Computed values

| formula | space group | case | theory | density of states within about 0.2 eV of the Fermi level [states/eV per atom] |
|---|---|---|---|---|
| HfCoGe (001) surface | #62 | 14.2 Å thick film | LDA | 0.873 |